Simulation summary

Cd3GeO (Pm-3m) (on the lattice of Ca3GeO) was studied in r²SCAN, where its density of states within about 0.2 eV of the Fermi level equals 0.355 states/eV per atom.
AlMo5 (Cmmm) (-1.5% biaxial strain in the (010) plane) was studied in PET-OMat-S (machine-learned potential), where its volume equals 15.4 Å³/atom.
B2 CoFe (Pm-3m) (-0.8% uniaxial strain along [001]) was studied in HSE06, where its net moment equals 2.47 μB/atom. Experimentally, unstrained CoFe (CuZn type, Pm-3m) has a saturation moment per atom of 2.35 μB (0 K, ordered state).
Within r²SCAN, tetragonal ordered GeS0.2Se0.8 (I4/m) is found to have a volume of 21.6 Å³/atom.